Calculated properties

| formula | system | method | remark | result |
|---|---|---|---|---|
| Co(iPr-amd)2 adsorbed on Co/Si-terminated CoSi(100) precovered with 0.6 iPr-amd per nm² | 1.56 nm² cell, iPr-amd: N,N'-diisopropylacetamidinate | r²SCAN+rVV10//rev-vdW-DF2 | the same calculation in rev-vdW-DF2 missed its lab check on clean surfaces; the energy of spin polarization is rev-vdW-DF2's; an adsorbed state may be short-lived; close to its periodic image, so may depend on the cell's size; the slab's lower magnetic state isn't used; may be off by tenths of an eV, from the treatment of spin; may be bound too weakly, as this method favours another spin | change in E_ads with respect to the pristine surface (positive = less strongly bound) 1.52 eV |
| bare Si(100)-p(2×2) with buckled dimers | reaction AlCl3 → AlCl2* + Cl* (dissociative adsorption), simulation box cross-sectional area: 1.18 nm2 | rev-vdW-DF2//r²SCAN+rVV10 | not checked against measurements | adsorption energy prior to reaction (negative values indicate binding) -2.07 eV; E_rxn of the product vs. separated reactants -1.94 eV; ΔE from isolated reactants to the product in its lowest-energy configuration found -2.15 eV |